Calculated properties

We ran r²SCAN on CoSi2 (cobalt disilicide) (Fm-3m, no. 225) (fluorite-type structure, in tension along [210], other stresses relaxed) (remark: past the first instability in r2SCAN) and found that its strain energy at 12.5% tensile strain is 91.2 meV per atom, its strain energy at 15% tensile strain is 126.1 meV per atom, its strain energy at 17.5% tensile strain is 164.7 meV per atom, its strain energy at 20% tensile strain is 207.0 meV per atom, its strain energy at 22.5% tensile strain is 253.4 meV per atom and its strain energy at 25% tensile strain is 303.1 meV per atom.
When Ti in place of one Cu atom 2.1 Å below the Cu(111) surface is calculated with rev-vdW-DF2, the vertical offset of Ti above the highest atoms of the clean substrate is -1.97 angstrom, the deviation of the titanium atom from the regular lattice position is 0.09 angstrom, the nearest Ti–Cu separation is 2.55 angstrom, the net Bader charge of Ti is 1.24 e and the largest shift in a host atom's position is 0.11 angstrom.
We ran HSE06 on r²SCAN geometries on a Ga atom (bonded to 4 O; 1.84 Å from the defect) at an O vacancy (charge +2; the missing O was bonded to 2 Ga and 2 Zn; nearest metals Ga at 1.8 Å, Zn at 2.3 Å, Zn at 2.6 Å, Ga at 2.6 Å and Zn at 3.0 Å) in Ga-Zn-O in the amorphous phase (Ga:Zn at. ratio 2:1) (remark: such values missed their lab check; a learned potential made the glass; includes a lasting rearrangement of the glass) and found that its quadrupole interaction constant C_Q of the ⁷¹Ga nucleus is -17.4 MHz.
We ran harmonic transition-state theory on RPBE//rev-vdW-DF2 on surface decomposition of CH3NH2* to CH3NH* + H* on the Al termination of RuAl(100) and found that its log10 of the backward rate constant in site⁻¹ s⁻¹ at 300 °C and unit coverages is 1.9 and its reactive sticking coefficient at 300 °C (log10) is -6.9.
When the gas-phase dissociation RhCp(NCMe) → RhCp + MeCN (NCMe: acetonitrile) is calculated with PBE0-D3(BJ)//ωB97X-D3(BJ) (remark: not checked against measurements), the BDE(0 K) is 1.16 eV.
When R3m InGaZnO4 with Ti substituted for 4% of the Ga atoms (4.9×10²⁰ cm⁻³) (crystal with Ga and Zn in separate layers, periodic array of neutral dopants, at the undoped r2SCAN lattice, no spin-orbit coupling) is calculated with TASK on r²SCAN geometries (remark: the same calculation in HSE06 missed its lab check), the height of the Fermi level above the valence band top is 3.402 eV, the blue shift of the absorption edge is 0.740 eV, the electron optical mass is 0.376 m₀ and the bare free-carrier plasmon energy is 1.34 eV.
When the reaction Zr-O + H2 → Zr-H + H-O of one molecule with one Zr-O bond in amorphous phase of ZrO2 (at one 2.13 Å bond picked as typical, with the attacked Zr bonded to 6 O, and the leaving O to 3 Zr at angles of 110° and 143° to the bond, at the transition state) is calculated with r²SCAN+rVV10 (remark: a learned potential made the glass; other bonds change too; the attacked bond doesn't fully break), the imaginary normal-mode frequency with the remainder of the glass matrix immobilized is 293 cm-1, the Zr–O distance for the scissile bond (attacked to departing atom) is 2.43 angstrom, the separation between the Zr under attack and the incoming molecule's attacking H is 1.98 angstrom, the H(attacking)–H(transferred) distance is 1.01 angstrom and the distance between the leaving O and the transferred H is 1.17 angstrom.
When Pt replacing In in InP (indium monophosphide) (in the growth that favours it most, with chemical potentials relative to the elements of -1.37 eV for Pt and -0.2 eV for In) is calculated with r²SCAN+rVV10 with HSE06 band edges (remark: the defect may not keep this charge in a larger cell; not checked against measurements), the E_f(q = -3, EF = E_VBM) is 7.21 eV.
We ran binary-encounter-Bethe (BEB) theory on Hartree-Fock orbitals with an ωB97M-V threshold on gaseous Se2 (name: diselenium) (remark: not checked against measurements) and found that its maximum total electron-impact ionization cross section is 8.63 Å² and its electron energy E_max at peak ionization cross section is 54 eV.
When an In atom (neighbours O at 2.06, 2.07, 2.13 and 2.16 Å; H at 1.83 Å; nearest metal Zn at 3.04 Å; 1.83 Å from the defect) at an O vacancy holding two H (charge 0; as two H on metals; the missing O was bonded to 3 In; nearest metals In at 2.0 Å, In at 2.1 Å, In at 2.3 Å, In at 2.8 Å and In at 3.3 Å) in In-Zn-O in the amorphous phase (In:Zn at. ratio 5:1) is calculated with HSE06 ΔSCF on r²SCAN geometries (remark: not checked against measurements; a learned potential made the glass), the EB(In 3d) − ⟨EB(In 3d, defect-free film)⟩ is 0.01 eV.
We ran r²SCAN with HSE06 band edges + a polaron self-interaction correction on Na on Zn's site in ZnInGaO4 (R3m) (remark: this method missed its lab check on levels) and found that its ZPL of the conduction-band-to-defect transition (initial charge state 0) is 2.15 eV, its dFC (electron capture, initial charge state 0) is 0.62 eV, its mean phonon energy of the q → q − 1 electron-capture transition with q = 0 is 55 meV, its lower bound on the HR factor for electron capture at charge 0 is 11.4, its classical barrier for nonradiative electron capture in the 0 charge state is 0.93 eV and its emission linewidth at 300 K for electron capture by the 0 charge state is 0.49 eV.
When SrTiO3 (strontium titanium trioxide) (Pm-3m, no. 221) (cubic perovskite structure, in shear on (001) along [100], other stresses relaxed) is calculated with r²SCAN (remark: this method missed its lab check; in r2SCAN the structure is unstable, or nearly so, even before it's strained; earlier instabilities weren't tested), the ideal shear strength τ_max (first peak of true stress vs. strain) is 32.1 GPa.
When the gas-phase dissociative electron attachment e⁻ + AlH(NCO) → Al(NCO) + H⁻ is calculated with PBE0-D3(BJ)//ωB97X-D3(BJ) (remark: not checked against measurements), the 0 K thermochemical threshold energy is 1.03 eV.
We ran rev-vdW-DF2 on surface decomposition of AlH(CH3O)* to Al(CH3O)* + H* on the Al termination of Al3Ta(110) (remark: this method missed its lab check; the saddle is mainly another motion than the bond's breaking; the top lies below the separated reactants or products) and found that its ETS − EIS, with the adsorbed reactant as initial state is 0.78 eV.
We ran harmonic transition-state theory on r²SCAN+rVV10//rev-vdW-DF2 on CH3CH2OH(ads) → CH3CHOH(ads) + H(ads) on Rh(111) at a Cl precoverage of 6.0 nm⁻² (1.01 nm² cell) (remark: the same calculation in rev-vdW-DF2 missed its lab check on clean surfaces' barriers; the slab's lower magnetic state isn't used) and found that its log10 of the forward rate constant in s⁻¹ at 200 °C is 5.0, its log10 of the forward rate constant in s⁻¹ at 300 °C is 6.2, its log10 of the forward rate constant in s⁻¹ at 400 °C is 7.1 and its log10 of the backward rate constant in site⁻¹ s⁻¹ at 300 °C and unit coverages is 8.4.
When SiCl3CH3 adsorbed on RhSi(011) (MnP type, b < a < c setting) with Si termination is calculated with rev-vdW-DF2, the zero-point energy change on adsorption (ΔZPE) is 0.01 eV, the total net Bader charge summed over the adsorbate atoms is -0.03 e, the change in work function due to adsorption of one adsorbate per 1.58 nm² is -0.10 eV and the ω_max of the adsorbate (harmonic) is 3034 cm-1.
We ran r²SCAN on regular Ga-O bond near the a-Al2O3/a-In3GaZn2O8 interface (0.4 Å into the amorphous Al2O3 from interface 1, total charge 0, reaction: Ga-O + NH3 → Ga-NH2 + H-O) (remark: one path at one site in one model; the products have a lower arrangement; not checked against measurements) and found that its energy change from the isolated neutral site and gaseous NH3 to the final state is 1.64 eV.
When the band of the symmetric N-C stretch of CH3 bonded to N (mixed with the rock of CH3 bonded to N; one mode per cell) at the reacting site after the step O-Hf(C5H5)(NMe2)2* → O-HfH(C5H5)(NMe2)* + MeN=CH2 (earlier: HfCp(NMe2)3 binds at O-H and loses NMe2 as HNMe2) on α-cristobalite SiO2(101) surface with 4.9 single silanol groups per nm² (1.6 nm² cell) is calculated with rev-vdW-DF2 (remark: such values missed their lab check in r2SCAN+rVV10; the product may have lower forms), the wave number (harmonic) is 937 cm-1.
We ran LAK on r²SCAN geometries on an O atom (bonded to 2 In and 1 Ga at 1.82 to 2.10 Å) in amorphous In-Ga-Zn oxide (In:Ga:Zn = 3:1:2) (defect-free, quenched sample 2) (remark: such values missed their lab check; a learned potential made the glass) and found that its NQCC C_Q for ¹⁷O is 4.27 MHz.
When gaseous Sn(SH) (name: (sulfanyl)tin) is calculated with PBE0-D3(BJ)//ωB97X-D3(BJ) (remark: not checked against measurements), the vertical ionization energy is 7.08 eV, the adiabatic ionization energy is 7.05 eV, the electron affinity (vertical) is 1.04 eV, the adiabatic electron affinity EA_ad is 1.18 eV and the vertical detachment energy of the anion is 1.24 eV.
When Os4LaB4 (P4_2/n, no. 86) is calculated with r²SCAN, the a-axis lattice constant is 7.640 angstrom and the cell length c is 3.985 angstrom. When Os4LaB4 (P42/n) is measured, a = 7.611, c = 3.998 Å (NdCo4B4 type, X-ray diffraction).
When the surface reaction CH3CH2CH3* → CH3CH2CH2* + H* on the Si-terminated IrSi(011) surface (axes b < a < c) is calculated with RPBE//rev-vdW-DF2 (remark: the reactant is unbound in this method, so this means little), the ETS − EIS, with the adsorbed reactant as initial state is 1.28 eV.
We ran r²SCAN+rVV10 on the reaction H(g) + Cl* → HCl(g) (abstraction by a radical) at a surface Si atom on Cl-terminated Si(111) (1.15 nm² cell) and found that its ΔZPE‡ (transition state minus adsorbed state) is -0.01 eV, its ZPE correction to the transition state energy, referenced to the separated reactants is 0.02 eV, its zero-point vibrational energy (ZPVE) correction to the adsorption energy of the reactant before it reacts is 0.02 eV and its difference in zero-point energy between the separated products and the separated reactants (products minus reactants) is 0.14 eV.
When Si replacing Be in bromellite (beryllium monoxide) (charge +2, no free-carrier scattering, 1e20 defects/cm³, averaged over directions) is calculated with HSE06 (partly with r²SCAN force constants) + T-matrix and Boltzmann transport (remark: the same calculation in r2SCAN missed its lab check on dopants that give free carriers; the defect's scattering is probably a little low), the LTC at 300 K with the defect modelled solely by changes in interatomic force constants is 246 W m-1 K-1.
When H* on clean β-Mo2N(001) (coverage 0.69 per nm²) is calculated with rev-vdW-DF2 (remark: the surface is metastable, as it has a lower form), the shortest adsorbate–surface H–Mo distance is 2.12 angstrom.
When one N2 molecule in SiN:H (amorphous, H content 20 at.%, model Si44N62H26) (at one cell's lowest site, centred 2.9 Å from the nearest atom of the undisturbed glass, closest contact N to H 2.42 Å, at rest) is calculated with r²SCAN+rVV10 (remark: the glass is a bond-switching model; for the intact gas, which may also react with the glass), the sum of the net Bader charges of the molecule's atoms is -0.02 e, the molecular bond length d is 1.112 angstrom, the maximum displacement magnitude among the glass matrix atoms is 0.03 angstrom and the deformation energy of the glass is 0.00 eV.
When an In atom (bonded to 6 O at 2.10 to 2.57 Å) in amorphous In-Ga-Zn oxide (In:Ga:Zn = 2:2:1) (defect-free, quenched sample 8) is calculated with HSE06 on r²SCAN geometries (remark: such values missed their lab check, which had only other elements; a learned potential made the glass), the quadrupole coupling constant C_Q of ¹¹⁵In is -183 MHz.
We ran r²SCAN+rVV10//rev-vdW-DF2 on CH3NH2 on Si-terminated NbSi2(10-12) (remark: the same calculation in rev-vdW-DF2 missed its lab check on binding energies; the surface itself rearranges) and found that its Gibbs free energy change on adsorption (harmonic) at 200 °C and 10 Pa is 0.02 eV, its Gibbs free energy change on adsorption (harmonic) at 300 °C and 10 Pa is 0.27 eV and its Gibbs free energy change on adsorption (harmonic) at 400 °C and 10 Pa is 0.52 eV.
When a Si atom (bonded to 4 O at 1.53 to 1.69 Å; 1.5 Å from the defect's centre; 3.0 Å into the amorphous SiO2 from the interface) at an O dangling bond (backed by one Si) (charge -1; 3.6 Å into the amorphous SiO2 from the interface) in a stack of SiO2 on (110) silicon (model 2) is calculated with HSE (remark: one small model of the interface), the ground-state intrinsic atomic orbital charge q_IAO of Si is 1.71 e.
We ran ωB97M-V/C-PCM//B3LYP-D4 on the aqueous cleavage of the Si-H bond of SiH(SiH3)2-H (a cluster model of silicon) by OH⁻ with N(CH3)4⁺ (3 further explicit waters, etchant at 1 mol/L, its parts already together, an alternative to the lowest path found, associative path) (remark: this method missed its lab check) and found that its Gibbs free energy barrier at 25 °C (largest rise from the reactants or any preceding minimum) is 72.2 kJ/mol.
When the reaction [IrCl3]2(g) → 2 Ir(s) + 3 Cl2(g) is calculated with r²SCAN+rVV10//rev-vdW-DF2 (remark: this method missed its lab check, putting depositions too far uphill), the ΔEel for the reaction is 1.74 eV, the Gibbs free energy of reaction at 200 °C and 1 bar partial pressure of each gas is 0.49 eV, the Gibbs free energy of reaction at 300 °C and 1 bar partial pressure of each gas is 0.25 eV and the Gibbs free energy of reaction at 400 °C and 1 bar partial pressure of each gas is 0.02 eV.
We ran r²SCAN+rVV10 on a surface O atom (bonded to 2 Zn, and to Ga of the adsorbate; 0.2 Å above the adsorbate-free surface's top heavy atom) beside the adsorbed product of the step O-GaEt2* + H2O → O-GaEt(OH)* + C2H6 (earlier: GaEt3 binds at O-H and loses Et as C2H6) on hydroxyl-covered wurtzite-type ZnO(0001) bearing 5.6 bridge-bonded OH groups per square nanometer (coverage 0.92 per nm²) (remark: the slab has an unscreened polarization field; the product may have lower forms) and found that its shortest O-Zn bond distance is 1.96 angstrom, its max. O-Zn bond distance is 2.12 angstrom and its O–Ga(ads) bond length is 1.81 angstrom.